Pt₈Ag₃PdGe₄ (Cm, no. 8)
functional: r2SCAN meta-GGA
mean nearest-neighbour (NN) distance of palladium for a coordination number of 13: 2.879 Å
mean nearest-neighbour (NN) distance of silver for a coordination number of 13: 2.910 Å